| Compound | Case | Functional | Remark | Result |
|---|---|---|---|---|
| amorphous indium gallium zinc oxide with an atomic ratio of In:Ga:Zn = 2:2:1 | O atom (bonded to 2 In and 1 Ga; 3.18 Å from the defect) at interstitial H (charge -1; as H on metal; nearest metals Ga at 1.8 Å, In at 2.0 Å, In at 2.7 Å, In at 3.0 Å and Ga at 3.0 Å) | DFT (r2SCAN) | such values missed their lab check; a learned potential made the glass; usually not the lowest form at this charge | ¹⁷O NMR quadrupolar coupling parameter C_Q 5.04 MHz; quadrupolar asymmetry parameter ηQ 0.44 |
| Mo(110)-(2×1) with 0.5 ML of O in threefold hollow sites | Ga atom (in C4H10Ga; bonded to 2 C, and to 2 O of the surface) of reacted GaEt3 (split into C4H10Ga (on O) and C2H5 (on Mo)), surface coverage 0.89 nm⁻² | r2SCAN ΔSCF on r2SCAN+rVV10 geometries | not checked against measurements; other products may be lower | core-level Ga 2p3/2 binding-energy shift (relative to Ga bonded to 3 C in gaseous GaEt3, after adding the adsorbate-free surface's work function) -0.35 eV; initial-state part of the Ga 2p3/2 shift (relative to Ga bonded to 3 C in gaseous GaEt3, after adding the adsorbate-free surface's work function) 1.39 eV; final-state (screening) part of the Ga 2p3/2 shift (relative to Ga bonded to 3 C in gaseous GaEt3, after adding the adsorbate-free surface's work function) -1.74 eV |